Calculated properties

At the DFT-PBE level, Os3NiSb3As5 (space group #6) (fixed Fe3NiSb3As5 cell) (remark: doubtful: the average over energy may be far from the value at the Fermi level itself, and can even change the other way) shows a density of states within about 0.4 eV of the Fermi level of 0.247 states/eV per atom.
At the DFT-r2SCAN level, RhCoAs (space group #62) (+3.6% [010] uniaxial strain) shows a density of states within about 0.4 eV of the Fermi level of 0.629 states/eV per atom, a spin polarisation near the Fermi level of -46.37 % and a largest spin moment on one atom of 0.866 μB.
According to optB88-vdW, Fe2AsBr (space group P-6m2) (spins ferromagnetic) has a density of states within about 0.4 eV of the Fermi level of 0.944 states/eV per atom, a spin polarisation near the Fermi level of -50.55 % and a largest spin moment on one atom of 1.807 μB.
According to DFT-PBE, W6ZnSiS6 (space group #174) has a density of states within about 0.4 eV of the Fermi level of 0.311 states/eV per atom.